Calculated properties

| Formula | Symmetry | Case | Theory | Remark | Solution energy without ZPE correction [eV] | Solution energy including r2SCAN zero-point energy [eV] |
|---|---|---|---|---|---|---|
| titanium monosilicide (TiSi) | Pnma, no. 62 | F_i, most stable position, F coordination: 4 Ti + 4 Si, F source: F2(g) | PBEsol on rescaled r2SCAN geometries | not checked against measurements | -0.42 | -0.39 |